Calculated properties

Task: estimate the r2SCAN meta-GGA result for rhombohedral Li4AgF5 (R-3m).
Answer: absolute ratio of negative- to positive-Grüneisen mode contributions to thermal expansion at 300 K, calculated with r²SCAN 0.00 %